Simulation summary

We ran DFT-r2SCAN on a disordered solid solution of Co2MnSi0.25Sn0.75 (#225) and found that its formation energy is -0.20 eV/atom.

We ran DFT-r2SCAN on cubic perovskite BaNbO3 and found that its formation energy is -3.12 eV/atom.

When Ag2ThI8 (#12) is calculated with r²SCAN+rVV10, the formation energy is -0.69 eV/atom.

We ran r²SCAN+U on a disordered solid solution of La0.5Y0.5VO3 (#14) and found that its formation energy is -3.26 eV/atom.

We ran r²SCAN+U on a disordered solid solution of LaV0.5Sc0.5O3 (#62) and found that its formation energy is -3.59 eV/atom.

When a disordered solid solution of Zn(Al0.25Ga0.75)2O4 (#227) is calculated with DFT-r2SCAN, the formation energy is -2.23 eV/atom.

When a random alloy of Mg1.238Ni0.762Si (Fm-3m) is calculated with DFT-r2SCAN (remark: The cell didn't keep the structure that is given, since its atoms moved up to 2.8 Å from their sites and it was strained by 13%, so its values are those of a distorted form), the formation energy is -0.21 eV/atom.

We ran DFT-r2SCAN on a random alloy of W0.5Fe1.5B (I4/mcm) and found that its formation energy is -0.15 eV/atom.